First-principles data

Tl₄InSbCl₁₂ [P4/mmm, #123]; r2SCAN+rVV10 shifted to the HSE06 gap; theoretical onset–gap separation (E_onset − E_gap): 0.22 eV; lowest photon energy with direct absorption coefficient α_dir ≥ 10 μm⁻¹: 5.64 eV; direct absorption coefficient at 589 nm: 0.00 per μm; maximum theoretical PV efficiency for a 0.5-micrometer-thick absorber (direct absorption only): 11.1 %
Ba₂YGaS₅ [Cmc2₁, #36]; r2SCAN+rVV10 shifted to the HSE06 gap; theoretical onset–gap separation (E_onset − E_gap): 0.18 eV; lowest photon energy with direct absorption coefficient α_dir ≥ 10 μm⁻¹: 4.21 eV; direct absorption coefficient at 589 nm: 0.00 per μm; maximum theoretical PV efficiency for a 0.5-micrometer-thick absorber (direct absorption only): 6.8 %
Ba2InNbO6 [P4/mmm]; r2SCAN shifted to the HSE06 gap; theoretical onset–gap separation (E_onset − E_gap): 2.64 eV; lowest photon energy with direct absorption coefficient α_dir ≥ 10 μm⁻¹: 4.60 eV; direct absorption coefficient at 589 nm: 0.00 per μm; maximum theoretical PV efficiency for a 0.5-micrometer-thick absorber (direct absorption only): 0.2 %
GeIrTe [P2₁, #4]; r2SCAN shifted to the HSE06 gap; theoretical onset–gap separation (E_onset − E_gap): 0.34 eV; lowest photon energy with direct absorption coefficient α_dir ≥ 10 μm⁻¹: 1.51 eV; direct absorption coefficient at 589 nm: 29 per μm; maximum theoretical PV efficiency for a 0.5-micrometer-thick absorber (direct absorption only): 22.4 %
KCaAs [P4/nmm, #129]; r2SCAN+rVV10 shifted to the HSE06 gap; theoretical onset–gap separation (E_onset − E_gap): 0.28 eV; lowest photon energy with direct absorption coefficient α_dir ≥ 10 μm⁻¹: 2.81 eV; direct absorption coefficient at 589 nm: 0.00 per μm; maximum theoretical PV efficiency for a 0.5-micrometer-thick absorber (direct absorption only): 12.1 %
NdTbCu₂O₂Te₂ [P4mm, #99]; r2SCAN shifted to the HSE06 gap (remark: 4f levels left out); theoretical onset–gap separation (E_onset − E_gap): 0.63 eV; lowest photon energy with direct absorption coefficient α_dir ≥ 10 μm⁻¹: 3.14 eV; direct absorption coefficient at 589 nm: 0.00 per μm; maximum theoretical PV efficiency for a 0.5-micrometer-thick absorber (direct absorption only): 7.1 %
MgFe₄(PO₄)₄ [P1, #1]; r2SCAN+U shifted to the HSE06 gap; theoretical onset–gap separation (E_onset − E_gap): 0.04 eV; lowest photon energy with direct absorption coefficient α_dir ≥ 10 μm⁻¹: 4.11 eV; direct absorption coefficient at 589 nm: 0.56 per μm; maximum theoretical PV efficiency for a 0.5-micrometer-thick absorber (direct absorption only): 7.4 %
Ca3Mg2Cu2P4 [P-3m1]; r2SCAN shifted to the HSE06 gap; theoretical onset–gap separation (E_onset − E_gap): 1.07 eV; lowest photon energy with direct absorption coefficient α_dir ≥ 10 μm⁻¹: 2.60 eV; direct absorption coefficient at 589 nm: 1.8 per μm; maximum theoretical PV efficiency for a 0.5-micrometer-thick absorber (direct absorption only): 8.0 %